Computed values

1. PtSTe in P2_1/m, monoclinic: rev-vdW-DF2 density of states within about 0.4 eV of the Fermi energy 0.337 states/eV per atom